Computed values

In₃GaSbP₃ [R3m] by LDA => theoretical density 5.128 g cm⁻³, mean nearest-neighbor separation 2.471 angstrom, unit-cell edge length a 8.300 angstrom, cell length c 10.24 angstrom, mean separation ⟨d⟩ between indium and its 4 closest neighbors 2.588 angstrom, mean separation ⟨d⟩ between gallium and its 4 closest neighbors 2.440 angstrom
B2 CoGa [Pm-3m] by PBE => enthalpy of formation -0.3 eV/atom; vs measured: formation enthalpy -71 kJ/mol, or -0.37 eV/atom (B2)